Computed values

With rev-vdW-DF2, we obtain for the reaction Ni(Me-amd)2(g) + 2 N2H4(g) → Ni(s) + 8 HCN(g) + 9 H2(g) (Me-amd: N,N'-dimethylacetamidinate) (remark: this method missed its lab check, putting depositions too far uphill) an electronic energy change of the reaction, ΔE of 11.45 eV, a reaction free energy at 200 °C with each gas at 1 bar of -0.26 eV, a reaction free energy at 300 °C with each gas at 1 bar of -2.18 eV and a reaction free energy at 400 °C with each gas at 1 bar of -4.13 eV.

With RPBE//rev-vdW-DF2, we obtain for the reaction WOCl4(g) + 2 H2O(g) → W(s) + 3/2 O2(g) + 4 HCl(g) (remark: this method missed its lab check, putting depositions too far uphill) an electronic energy change of the reaction, ΔE of 8.30 eV, a reaction free energy at 200 °C with each gas at 1 bar of 6.35 eV, a reaction free energy at 300 °C with each gas at 1 bar of 6.02 eV and a reaction free energy at 400 °C with each gas at 1 bar of 5.69 eV.